Simulation summary

Task: estimate the RPBE at r2SCAN's lattice result for B substituting for Si in hafnium(IV) silicate (HfSiO$_4$) (I4$_1$/amd, tetragonal) (-1 charge state, point group D2d).
Answer: mean B–O distance (defect B to 4 O neighbours) 1.509 Å